B3LYP-D4/C-PCM with 12 explicit outer waters gives the neutral complex [Zr(C5H7O2)(OH)3(H2O)] in water (octahedral, singlet, ligand bound by 2 carbonyl O; ligand, in any protonation state: acetylacetonate) a mean bond length from Zr to the ligand's carbonyl O of 2.199 Å, a mean Zr–O(hydroxido) bond length of 2.023 Å, a mean Zr–O(aqua) distance of 2.291 Å, a number of H-bonds donated to outer-shell waters of 5 and a number of solute–outer water hydrogen bonds with the solute as acceptor of 6.
B3LYP-D4/C-PCM with 12 explicit outer waters gives aqueous [Zr(CH4N2O)(OH)4(H2O)] (octahedral, singlet, ligand bound by 1 carbonyl O; ligand, in any protonation state: urea) a mean bond length from Zr to the ligand's carbonyl O of 2.305 Å, a mean Zr–O(hydroxido) bond length of 2.049 Å, a mean Zr–O(aqua) distance of 2.330 Å, a number of H-bonds donated to outer-shell waters of 7 and a number of solute–outer water hydrogen bonds with the solute as acceptor of 5.